First-principles data

amorphous In57Ga33Al10 oxide was studied in r²SCAN+rVV10 (remark: a learned potential made the glass), where its high-frequency dielectric constant equals 4.03 and its ε(0) equals 13.8.

Electrons trapped by the film itself in amorphous SiNO (atomic ratio Si:N:O = 40:40:20) was studied in HSE06 (remark: this method missed its lab check in oxides; a learned potential made the glass; often inside a band), where its standard deviation over sites of the vertical charge transition level above the VBM, charge -1 to -2 equals 0.49 eV.

amorphous HfAlON (19.2 at.% Hf, 18.5 at.% Al, 54.9 at.% O and 7.5 at.% N) was studied in r²SCAN+rVV10 (remark: a learned potential made the glass), where its high-frequency dielectric constant equals 4.09 and its ε(0) equals 17.9.

Within r2SCAN, amorphous Co-P-Zr-B (25 at.% P, 15 at.% Zr and 5 at.% B, balance Co) (remark: a learned potential made the glass) is found to have a material density of 7.33 g/cm³.

amorphous Zr70Si16Ta14 was studied in r2SCAN (remark: a learned potential made the glass; this method failed its lab check), where its total thermal conductivity κ_tot at 100 K equals 1.84 W m⁻¹ K⁻¹, its total thermal conductivity κ_tot at 150 K equals 2.61 W m⁻¹ K⁻¹, its total thermal conductivity κ_tot at 200 K equals 3.35 W m⁻¹ K⁻¹, its total thermal conductivity κ_tot at 250 K equals 4.09 W m⁻¹ K⁻¹, its total thermal conductivity κ_tot at 400 K equals 6.30 W m⁻¹ K⁻¹ and its total thermal conductivity κ_tot at 500 K equals 7.80 W m⁻¹ K⁻¹.

Within r²SCAN+rVV10, amorphous hafnium silicon titanium oxide (Hf0.44Si0.35Ti0.21O2) (remark: a learned potential made the glass) is found to have a material density of 5.665 g/cm³, a Young's modulus of 102.762 GPa, a ⟨CN_cation⟩ of 5.312, an average distance between bonded atoms of 1.938 Å and an energy of formation ΔEf of -3.333 eV atom⁻¹.

Within r²SCAN+rVV10, amorphous Zn66Si22Ga12 oxide (remark: a learned potential made the glass; this method failed its lab check; its conductivities tend to be low) is found to have a κAF at 300 K of 0.683 W m⁻¹ K⁻¹ and a coefficient of thermal diffusivity at 300 K of 0.277 mm²/s.

Within r2SCAN, Cr on In's site in amorphous InGaZnO4 (mean over sites) (remark: the same calculation in HSE06 failed its lab check; a learned potential made the glass; only 2 of 6 sites gave a value) is found to have an acceptor ionization energy (0/-) of 2.64 eV.

Within r²SCAN with HSE06's shift, amorphous aluminum phosphorus silicon oxide (P/(Al+P+Si) = 0.25, Si/(Al+P+Si) = 0.08) (remark: a learned potential made the glass) is found to have a theoretical optical band gap (Tauc) of 6.379 eV and a n(633 nm) of 1.571.

Within r2SCAN, a substitutional manganese impurity at the germanium site (Mn_{Ge}) in amorphous GeO (atomic ratio Ge:O = 33.3:66.7) (average over sites, Fermi level at the valence band maximum, chemical potentials set to δ-phase manganese and elemental germanium) (remark: the same calculation in HSE06 failed its lab check; a learned potential made the glass) is found to have a defect formation energy E_f in the +1 charge state of -0.61 eV, a defect formation energy E_f in the 0 charge state of 0.82 eV, a defect formation energy E_f in the -1 charge state of 3.49 eV and a defect formation energy E_f in the -2 charge state of 7.82 eV.

Within r²SCAN+rVV10, amorphous Hf53Y47 oxynitride with 10% N (remark: a learned potential made the glass; this method failed its lab check; its conductivities tend to be low) is found to have a harmonic (Allen-Feldman) thermal conductivity at 100 K of 0.430 W m⁻¹ K⁻¹, a harmonic (Allen-Feldman) thermal conductivity at 150 K of 0.585 W m⁻¹ K⁻¹, a harmonic (Allen-Feldman) thermal conductivity at 200 K of 0.696 W m⁻¹ K⁻¹, a harmonic (Allen-Feldman) thermal conductivity at 250 K of 0.773 W m⁻¹ K⁻¹, a harmonic (Allen-Feldman) thermal conductivity at 400 K of 0.892 W m⁻¹ K⁻¹ and a harmonic (Allen-Feldman) thermal conductivity at 500 K of 0.927 W m⁻¹ K⁻¹.

amorphous tantalum hafnium zirconium oxide (Hf/(Ta+Hf+Zr) = 0.23, Zr/(Ta+Hf+Zr) = 0.1) was studied in r²SCAN+rVV10 (remark: a learned potential made the glass), where its material density equals 7.921 g/cm³, its Young's modulus equals 104.483 GPa, its ⟨CN_cation⟩ equals 5.933, its average distance between bonded atoms equals 2.023 Å and its energy of formation ΔEf equals -3.225 eV atom⁻¹.

amorphous SiN (atomic ratio Si:N = 54:46, mass density 2.385 g cm⁻³) was studied in r²SCAN+rVV10 (remark: a learned potential made the glass), where its Young's modulus equals 157.047 GPa, its average distance between bonded atoms equals 1.888 Å, its energy of formation ΔEf equals -0.713 eV atom⁻¹ and its scalar pressure equals -5.470 GPa.

amorphous silicon yttrium lanthanum oxide (Y/(Si+Y+La) = 0.22, La/(Si+Y+La) = 0.13) was studied in a learned potential, where its mass density ρm equals 3.461 g/cm³, its number of atoms per unit volume equals 69.213 atoms/nm³ and its ⟨CN_cation⟩ equals 4.925.

Within r²SCAN+rVV10, amorphous Si0.419N0.581:H (26 at.% H, mass density 2.112 g cm⁻³) (remark: a learned potential made the glass) is found to have a harmonic cV at 500 K of 1.16 J/(g K) and a harmonic cV at 600 K of 1.25 J/(g K).

amorphous hafnium tantalum oxide (Ta/(Hf+Ta) = 0.28) was studied in r2SCAN (remark: a learned potential made the glass), where its εs equals 18.127.

Within r2SCAN, a nitrogen interstitial defect (N_{i}) in amorphous TiO (atomic ratio Ti:O = 33.3:66.7) (site average) (remark: the same calculation in HSE06 failed its lab check; a learned potential made the glass) is found to have a charge-state transition level (+/0) referenced to the VBM of 1.55 eV, an acceptor ionization energy (0/-) of 2.07 eV, a charge-state transition level (-/2-) referenced to the VBM of 2.90 eV, a charge-state transition level (2-/3-) referenced to the VBM of 1.73 eV, a charge-state transition level (0/2-) referenced to the VBM of 2.48 eV and a charge-state transition level (-/3-) referenced to the VBM of 2.31 eV.

amorphous Si66La34 oxynitride with 26% N was studied in r2SCAN (remark: a learned potential made the glass), where its εs equals 12.125.

Within r²SCAN with HSE06's shift, amorphous tantalum titanium oxide (Ti/(Ta+Ti) = 0.3) (remark: a learned potential made the glass) is found to have a theoretical optical band gap (Tauc) of 4.287 eV and a n(633 nm) of 2.205.

amorphous Zn53Ga38Hf9 oxide was studied in r²SCAN+rVV10 (remark: a learned potential made the glass; this method failed its lab check; its conductivities tend to be low), where its harmonic (Allen-Feldman) thermal conductivity at 100 K equals 0.455 W m⁻¹ K⁻¹, its harmonic (Allen-Feldman) thermal conductivity at 150 K equals 0.590 W m⁻¹ K⁻¹, its harmonic (Allen-Feldman) thermal conductivity at 200 K equals 0.681 W m⁻¹ K⁻¹, its harmonic (Allen-Feldman) thermal conductivity at 250 K equals 0.743 W m⁻¹ K⁻¹, its harmonic (Allen-Feldman) thermal conductivity at 400 K equals 0.839 W m⁻¹ K⁻¹ and its harmonic (Allen-Feldman) thermal conductivity at 500 K equals 0.868 W m⁻¹ K⁻¹.

Within r²SCAN+rVV10, amorphous Ge38Se62 (remark: a learned potential made the glass) is found to have a harmonic cV at 500 K of 0.319 J/(g K) and a harmonic cV at 600 K of 0.321 J/(g K).

Within r2SCAN, Nb on Al's site in amorphous LaAlO3 (mean over sites) (remark: the same calculation in HSE06 failed its lab check; a learned potential made the glass) is found to have a charge-state transition level (2+/+) referenced to the VBM of 2.76 eV, a charge-state transition level (+/0) referenced to the VBM of 3.33 eV and an acceptor ionization energy (0/-) of 3.89 eV.

Within r²SCAN+rVV10, amorphous lanthanum tantalum silicon hafnium oxide (Ta/(La+Ta+Si+Hf) = 0.25, Si/(La+Ta+Si+Hf) = 0.21, Hf/(La+Ta+Si+Hf) = 0.1) (remark: a learned potential made the glass; this method failed its lab check; its conductivities tend to be low) is found to have a harmonic (Allen-Feldman) thermal conductivity at 100 K of 0.348 W m⁻¹ K⁻¹, a harmonic (Allen-Feldman) thermal conductivity at 150 K of 0.455 W m⁻¹ K⁻¹, a harmonic (Allen-Feldman) thermal conductivity at 200 K of 0.529 W m⁻¹ K⁻¹, a harmonic (Allen-Feldman) thermal conductivity at 250 K of 0.581 W m⁻¹ K⁻¹, a harmonic (Allen-Feldman) thermal conductivity at 400 K of 0.665 W m⁻¹ K⁻¹ and a harmonic (Allen-Feldman) thermal conductivity at 500 K of 0.692 W m⁻¹ K⁻¹.

amorphous ITZO (Zn:In:Sn = 58:23:19) was studied in r²SCAN+rVV10 (remark: a learned potential made the glass), where its material density equals 6.28 g/cm³.

Within r2SCAN, amorphous aluminum titanium lanthanum oxide (Ti/(Al+Ti+La) = 0.22, La/(Al+Ti+La) = 0.05) (remark: a learned potential made the glass) is found to have an εs of 12.521.

A substitutional sulfur impurity at the oxygen site (S_{O}) in amorphous TaO (atomic ratio Ta:O = 28.6:71.4) (site average) was studied in r2SCAN (remark: the same calculation in HSE06 failed its lab check; a learned potential made the glass), where its charge-state transition level (2+/+) referenced to the VBM equals 1.87 eV, its charge-state transition level (+/0) referenced to the VBM equals 1.17 eV, its acceptor ionization energy (0/-) equals 3.67 eV and its charge-state transition level (2+/0) referenced to the VBM equals 1.52 eV.

Within r²SCAN+rVV10, amorphous Se-Ge-Sb (37 at.% Ge and 5 at.% Sb, balance Se) (remark: a learned potential made the glass; this method failed its lab check; its conductivities tend to be low) is found to have a harmonic (Allen-Feldman) thermal conductivity at 600 K of 0.170 W m⁻¹ K⁻¹.

Within r²SCAN+rVV10, amorphous HfZrYON (29.3 at.% Hf, 6.6 at.% Zr, 2.7 at.% Y, 32.5 at.% O and 28.9 at.% N) (remark: a learned potential made the glass) is found to have a mean Born effective charge (BEC) on hafnium atoms of 4.78 e, a mean Born effective charge (BEC) on nitrogen atoms of -3.31 e, a mean Born effective charge (BEC) on oxygen atoms of -2.72 e, a mean Born effective charge (BEC) on yttrium atoms of 4.14 e and a mean Born effective charge (BEC) on zirconium atoms of 5.01 e.

amorphous La50Ti50 was studied in r2SCAN (remark: a learned potential made the glass; the alloy has partly unmixed), where its harmonic cV at 500 K equals 0.264 J/(g K) and its harmonic cV at 600 K equals 0.265 J/(g K).

Within r2SCAN, amorphous SiYON (24.5 at.% Si, 15 at.% Y, 38.1 at.% O and 22.4 at.% N) (remark: a learned potential made the glass) is found to have an εs of 12.132.

amorphous silicon titanium boron aluminum oxide (Ti/(Si+Ti+B+Al) = 0.13, B/(Si+Ti+B+Al) = 0.11, Al/(Si+Ti+B+Al) = 0.07) was studied in r²SCAN+rVV10 (remark: a learned potential made the glass), where its harmonic cV at 500 K equals 0.962 J/(g K) and its harmonic cV at 600 K equals 1.02 J/(g K).

amorphous Te-Ge-Se (40 at.% Ge and 15 at.% Se, balance Te) was studied in r²SCAN with HSE06's shift (remark: a learned potential made the glass), where its n(1550 nm) equals 4.160.